Calculated properties

Task: estimate the DFT (PBE) result for Cu(Ni) (site 1 of 2) in cobalt nickel silicide CoNi3Si8 [No. 47] (1/6 substitution).
Answer: near-Fermi-level density of states (DOS, window half-width ≈ 0.4 eV) 0.257 states/eV per atom